Computed values

[rev-vdW-DF2] otherwise H-terminated Si(111), band of the symmetric Si-H stretch of SiH3 bonded to Si (one mode per cell) at the reacting site after the step SiH4(g) → SiH3* + H* (at two neighbouring top atoms (bare Si and bare Si)), 1.2 nm² per periodic cell (remark: not checked against measurements; the product may have lower forms): infrared intensity (per cell, field normal to the surface) = 21 km/mol
[r²SCAN+rVV10] a-SiO₂ (4.1 OH/nm²), band of the rock of CH3 bonded to N (mixed with the rock of CH3 bonded to C; the lower in wavenumber of 2 such; 4 modes per cell) at the reacting site after the step O-H* + O-Hf(NEtMe)3* → (O)2Hf(NEtMe)2* + HNEtMe (earlier: Hf(NEtMe)4 binds at O-H and loses NEtMe as HNEtMe), 1.5 nm² per periodic cell (remark: not checked against measurements; one small patch, and a learned potential made the glass; the product may have lower forms): infrared intensity (per cell, field normal to the surface) = 5.0 km/mol